DFT results

SiSn (I213); r²SCAN; calculated band gap: 0.00 eV
Cs3AuIBr (Imm2); r²SCAN; highest Γ-point phonon frequency of the simulation cell: 83.92 cm⁻¹; ΔH_mix relative to Cs3AuI2 (Immm) and Cs3AuBr2 (Immm): 4.007 meV per atom
LaZr2N3 (I4/mmm); MACE-MPA-0 (machine-learned potential); average volume per atom: 14.2 Å^3/atom
YZrCu2Ge2 (P-6m2); optB88-vdW; DOS within ~0.2 eV of EF: 0.406 states/eV per atom
SrCaSn2TeS3 (Pm); PET-OMat-S (machine-learned potential); formation energy per atom: -1.14 eV per atom
AuAgBr6 (R-3); r2SCAN+rVV10; calculated smallest valence-to-conduction band gap at the same k-point: 0.493 eV
Hf4TaW3Si4 (I-42m); r²SCAN (remark: without LO-TO splitting); top zone-centre optical mode: 376 cm⁻¹
V7Ru (Im-3m); GGA-PBEsol; DOS within ~0.2 eV of EF: 1.367 states/eV per atom
InYO2 (R-3m); SCAN; calculated band gap: 0.00 eV
LiYCl4 (C2/m), -1% uniaxial strain along [010]; rVV10 (remark: without LO-TO splitting); top zone-centre optical mode: 303 cm⁻¹
Al3PSb2 (P3m1), -0.8% uniaxial strain along [0001]; GGA-PBEsol; average volume per atom: 26.1 Å^3/atom
LuAgCuZn3 (Amm2); HSE; calculated band gap: 0.00 eV
CsBr2 (C2/m); PET-MAD-S 1.6 (machine-learned potential); formation energy per atom: -1.54 eV per atom
Cs2CaCd2Te4 (C2/m); DFT-LDA (remark: doubtful: it includes the strain energy of another functional's geometry); formation energy per atom: -0.95 eV per atom
hcp Fe (P63/mmc), +2.25% shear strain between [0001] and [1-100]; HSE; DOS within ~0.2 eV of EF: 0.796 states/eV per atom; avg. Fermi velocity vF: 5.351 10⁵ m/s; strain energy per atom: 3.094 meV per atom; shearing stress: 4.551 GPa
potassium tribromide (KBr3) (P-1); MS-PBEl; calculated smallest valence-to-conduction band gap at the same k-point: 2.251 eV
ScAsS3Se (P1); r²SCAN (remark: without LO-TO splitting); top zone-centre optical mode: 448 cm⁻¹
η-Mn3N2 (I4/mmm), -1.5% biaxial strain in the (001) plane; HSE; calculated band gap: 0.00 eV
YFe2Al2C (P4/mmm); DFT-LDA; DOS within ~0.4 eV of EF: 0.594 states/eV per atom
MgLaCu2 (R-3m); MS-B86bl; DOS within ~0.2 eV of EF: 0.706 states/eV per atom; avg. Fermi velocity vF: 4.655 10⁵ m/s
LiPd2In (Fm-3m); optB88-vdW; calculated band gap: 0.00 eV
CaMg2CdO4 (Cmmm); HSE06+BSE; refractive index n at 589 nm with electron-hole interaction: 2.029
FeNi5 (P2/m); GGA-PBEsol; calculated band gap: 0.00 eV
dialuminum trisulfide (Al2S3) (Pbcn); HSE; ρ_calc: 2.986 g/cc; average nearest-neighbor distance ⟨dNN⟩: 2.363 Å; lattice parameter a: 8.819 Å; unit-cell edge length b: 6.073 Å; lattice parameter c: 6.235 Å; avg. NN distance at the Al site (6 neighbors): 2.425 Å; vs measured: Al2S3 (wurtzite): density 2550 kg/m³
CdGaAlSTeSe2 (P1); r²SCAN (remark: doubtful); hole effective mass mh* harmonically averaged over directions: 0.763 m_e
NbMoRuC (P-6m2); PET-OMAD-S (machine-learned potential); bulk modulus B0: 263 GPa
SrInZn2Ga (Imm2); GGA-PBEsol (remark: without LO-TO splitting); top zone-centre optical mode: 210 cm⁻¹
Sr2CaPbTe4 (P2/m); DFT-LDA; calculated band gap: 1.99 eV
ordered CsNa0.25Li0.75Se (I-42m); GGA-PBEsol; conduction-band effective mass: 0.37 m_e
ZrTiGe2Si2 (C2); HSE (remark: doubtful: it includes the strain energy of another functional's geometry); formation energy per atom: -0.49 eV per atom
Rh2CuV (Fm-3m); vdW-DF-cx (remark: doubtful: the average over energy may be far from the value at the Fermi level itself, and can even change the other way); DOS within ~0.2 eV of EF: 0.438 states/eV per atom
BaCaN4 (C2); TASK; DOS within ~0.4 eV of EF: 0.470 states/eV per atom